MgTiO$_{3}$ (magnesium titanate) (Cmcm) by PBEsol -> heat of formation -3.0 eV atom⁻¹; vs experiment: MgTiO3 (trigonal, R-3): formation enthalpy -1572.6 kJ/mol (298 K)
BiPTi$_{2}$ (P6$_{3}$/mmc) by MS2 -> heat of formation -0.8 eV atom⁻¹